DFT results

DFT-r2SCAN predicts that CrV2Zn (space group P4/mmm) has a reflectance (450 nm) of 56 %, a reflectance (550 nm) of 59 %, a reflectance (633 nm) of 63 % and a reflectance (650 nm) of 63 %.
r²SCAN+rVV10 gives Au2BiCaSb (space group P21/m) a reflectance (450 nm) of 53 %, a reflectance (550 nm) of 55 %, a reflectance (633 nm) of 54 % and a reflectance (650 nm) of 54 %.
DFT-r2SCAN gives In2Pt2RhY3Zn (space group Amm2) a reflectance (450 nm) of 50 %, a reflectance (550 nm) of 40 %, a reflectance (633 nm) of 47 % and a reflectance (650 nm) of 48 %.
DFT-r2SCAN gives alpha-diplatinum silicide a reflectance (450 nm) of 58 %, a reflectance (550 nm) of 61 %, a reflectance (633 nm) of 64 % and a reflectance (650 nm) of 64 %.
r²SCAN+rVV10 predicts that SeTeTi (space group P3m1) has a reflectance (450 nm) of 32 %, a reflectance (550 nm) of 36 %, a reflectance (633 nm) of 36 % and a reflectance (650 nm) of 37 %.
DFT-r2SCAN predicts that parkerite-type Bi2Rh3S2 has a reflectance (450 nm) of 48 %, a reflectance (550 nm) of 51 %, a reflectance (633 nm) of 52 % and a reflectance (650 nm) of 52 %.
DFT-r2SCAN predicts that Cu2Zn3 (space group Fdd2) has a reflectance (450 nm) of 70 %, a reflectance (550 nm) of 68 %, a reflectance (633 nm) of 66 % and a reflectance (650 nm) of 66 %.
DFT-r2SCAN predicts that CuGe3Ni4Y2 (space group P-4m2) has a reflectance (450 nm) of 40 %, a reflectance (550 nm) of 56 %, a reflectance (633 nm) of 57 % and a reflectance (650 nm) of 57 %.
DFT-r2SCAN gives Cu2Hf3NiZn3 (space group P-62m) a reflectance (450 nm) of 56 %, a reflectance (550 nm) of 58 %, a reflectance (633 nm) of 56 % and a reflectance (650 nm) of 56 %.
DFT-r2SCAN gives Zr2AlSi (space group Amm2) a reflectance (450 nm) of 47 %, a reflectance (550 nm) of 47 %, a reflectance (633 nm) of 46 % and a reflectance (650 nm) of 46 %.
DFT-r2SCAN gives NbN (space group P-62m) a reflectance (450 nm) of 42 %, a reflectance (550 nm) of 45 %, a reflectance (633 nm) of 43 % and a reflectance (650 nm) of 42 %.
DFT-r2SCAN gives Ni5SiTi (space group P4/mmm) a reflectance (450 nm) of 64 %, a reflectance (550 nm) of 66 %, a reflectance (633 nm) of 65 % and a reflectance (650 nm) of 66 %.
DFT-r2SCAN gives Ir2MnTi (space group Fm-3m) a reflectance (450 nm) of 56 %, a reflectance (550 nm) of 59 %, a reflectance (633 nm) of 58 % and a reflectance (650 nm) of 56 %.
DFT-r2SCAN gives Au4P2Sr3 (space group C2/m) a reflectance (450 nm) of 43 %, a reflectance (550 nm) of 47 %, a reflectance (633 nm) of 42 % and a reflectance (650 nm) of 40 %.
DFT-r2SCAN predicts that Bi3Sb3Zr10 (space group P-62m) has a reflectance (450 nm) of 45 %, a reflectance (550 nm) of 46 %, a reflectance (633 nm) of 53 % and a reflectance (650 nm) of 55 %.
DFT-r2SCAN predicts that B2Co2Zr (space group I4/mmm) has a reflectance (450 nm) of 46 %, a reflectance (550 nm) of 56 %, a reflectance (633 nm) of 61 % and a reflectance (650 nm) of 61 %.